Calculated properties

an adlayer of Al(CH3) on Rh(211), 1.07 nm² cell by RPBE//rev-vdW-DF2 (remark: not checked against measurements; at best metastable in rev-vdW-DF2; a forced packing, past saturation) -> mean formation energy per adsorbate (12.2 per nm², against Al(s), CH4(g) and H2(g)) -0.15 eV
surface-bound CH₃O on the (111) facet of copper, 0.9 nm² cell by RPBE//rev-vdW-DF2 -> mean formation energy per adsorbate (8.9 per nm², against CH4(g), H2O(g) and H2(g)) 2.10 eV, mean formation energy per adsorbate (10.0 per nm², against CH4(g), H2O(g) and H2(g)) 2.30 eV
an adlayer of CH3O on Si-terminated C54-TiSi2(111), 1.36 nm² cell by rev-vdW-DF2 (remark: not checked against measurements) -> mean formation energy per adsorbate (0.7 per nm², against CH4(g), H2O(g) and H2(g)) 0.12 eV
Co-covered CoAl(110) surface with Al/Co termination (atomic Co adlayer), 0.91 nm² cell by RPBE//rev-vdW-DF2 (remark: not checked against measurements; lies above a mixture of thinner and denser layers in rev-vdW-DF2; may include the slab's own magnetism) -> mean formation energy per adsorbate (4.4 per nm², against Co(s)) 0.69 eV, mean formation energy per adsorbate (11.0 per nm², against Co(s)) 0.44 eV, mean formation energy per adsorbate (15.4 per nm², against Co(s)) 0.28 eV
adsorbed layer of Cl atoms on Co/Si-terminated CoSi(100), 1.17 nm² cell by rev-vdW-DF2 (remark: not checked against measurements; the surface itself rearranges; at best metastable in rev-vdW-DF2; lies above a mixture of thinner and denser layers in rev-vdW-DF2; may be far too high, as forms that rebuild the surface were set aside) -> mean formation energy per adsorbate (11.9 per nm², against Cl2(g)) -1.23 eV
an adlayer of NH2 on Si-terminated TiSi(210) (axes b < c < a), 0.97 nm² cell by r2SCAN+rVV10//rev-vdW-DF2 (remark: not checked against measurements; the surface itself rearranges; at best metastable in rev-vdW-DF2) -> mean formation energy per adsorbate (14.4 per nm², against NH3(g) and H2(g)) -0.13 eV
adsorbed N(CH₃)₂ layer on Si-terminated h-MoSi₂(101̄1), 1.07 nm² cell by optB88-vdW//rev-vdW-DF2 (remark: not checked against measurements) -> mean formation energy per adsorbate (0.9 per nm², against CH4(g), NH3(g) and H2(g)) 0.79 eV, mean formation energy per adsorbate (1.9 per nm², against CH4(g), NH3(g) and H2(g)) 0.87 eV, mean formation energy per adsorbate (2.8 per nm², against CH4(g), NH3(g) and H2(g)) 0.94 eV
Cp-covered TaSi₂(101̄2) surface terminated by Si, 2.04 nm² cell by RPBE//rev-vdW-DF2 (remark: not checked against measurements) -> mean formation energy per adsorbate (3.9 per nm², against CH4(g) and H2(g)) 7.20 eV, mean formation energy per adsorbate (4.9 per nm², against CH4(g) and H2(g)) 7.49 eV
CHC adlayer on the Si-terminated NbSi₂(101̄2) surface, 1.53 nm² cell by r2SCAN+rVV10//rev-vdW-DF2 (remark: not checked against measurements; the surface itself rearranges; at best metastable in rev-vdW-DF2) -> mean formation energy per adsorbate (12.4 per nm², against CH4(g) and H2(g)) 3.79 eV
an adlayer of CH on Si-terminated tetragonal WSi2(112), 1.24 nm² cell by optB88-vdW//rev-vdW-DF2 (remark: not checked against measurements; the surface itself rearranges) -> mean formation energy per adsorbate (4.8 per nm², against CH4(g) and H2(g)) 0.92 eV, mean formation energy per adsorbate (6.4 per nm², against CH4(g) and H2(g)) 0.99 eV, mean formation energy per adsorbate (8.0 per nm², against CH4(g) and H2(g)) 1.08 eV, mean formation energy per adsorbate (8.8 per nm², against CH4(g) and H2(g)) 1.12 eV, mean formation energy per adsorbate (11.3 per nm², against CH4(g) and H2(g)) 1.51 eV
an adlayer of atomic C on N/Ti-terminated TiN(100), 1.07 nm² cell by r2SCAN+rVV10//rev-vdW-DF2 (remark: not checked against measurements) -> mean formation energy per adsorbate (0.9 per nm², against CH4(g) and H2(g)) 3.34 eV, mean formation energy per adsorbate (3.7 per nm², against CH4(g) and H2(g)) 3.36 eV
surface-bound NH₂ on the (0001) facet of ruthenium, 1.02 nm² cell by RPBE//rev-vdW-DF2 -> mean formation energy per adsorbate (1.0 per nm², against NH3(g) and H2(g)) -0.18 eV, mean formation energy per adsorbate (3.9 per nm², against NH3(g) and H2(g)) -0.11 eV, mean formation energy per adsorbate (7.9 per nm², against NH3(g) and H2(g)) -0.08 eV, mean formation energy per adsorbate (9.8 per nm², against NH3(g) and H2(g)) 0.14 eV, mean formation energy per adsorbate (11.8 per nm², against NH3(g) and H2(g)) 0.27 eV, mean formation energy per adsorbate (12.8 per nm², against NH3(g) and H2(g)) 0.45 eV
an adlayer of atomic O on Si-terminated MnP-type RhSi(011) (axes b < a < c), 1.58 nm² cell by optB88-vdW//rev-vdW-DF2 (remark: not checked against measurements) -> mean formation energy per adsorbate (0.6 per nm², against O2(g)) -2.38 eV
adlayer of MoCp on Mo(111), 1.2 nm² cell by rev-vdW-DF2 (remark: not checked against measurements) -> mean formation energy per adsorbate (0.8 per nm², against Mo(s), CH4(g) and H2(g)) 3.32 eV, mean formation energy per adsorbate (1.7 per nm², against Mo(s), CH4(g) and H2(g)) 3.40 eV, mean formation energy per adsorbate (2.5 per nm², against Mo(s), CH4(g) and H2(g)) 3.54 eV, mean formation energy per adsorbate (3.3 per nm², against Mo(s), CH4(g) and H2(g)) 3.57 eV
C overlayer of adatoms on Si-terminated Mo₃Si(110), 1.35 nm² cell by optB88-vdW//rev-vdW-DF2 (remark: not checked against measurements; the surface itself rearranges) -> mean formation energy per adsorbate (8.9 per nm², against CH4(g) and H2(g)) 1.95 eV, mean formation energy per adsorbate (9.6 per nm², against CH4(g) and H2(g)) 1.99 eV, mean formation energy per adsorbate (10.3 per nm², against CH4(g) and H2(g)) 2.02 eV, mean formation energy per adsorbate (11.1 per nm², against CH4(g) and H2(g)) 2.05 eV, mean formation energy per adsorbate (12.6 per nm², against CH4(g) and H2(g)) 2.12 eV
CHC adlayer on the Si-terminated NiSi₂(111) surface, 1.15 nm² cell by rev-vdW-DF2 (remark: not checked against measurements; the surface itself rearranges; lies above a mixture of thinner and denser layers in rev-vdW-DF2) -> mean formation energy per adsorbate (2.6 per nm², against CH4(g) and H2(g)) 3.56 eV, mean formation energy per adsorbate (3.5 per nm², against CH4(g) and H2(g)) 3.54 eV, mean formation energy per adsorbate (9.5 per nm², against CH4(g) and H2(g)) 3.78 eV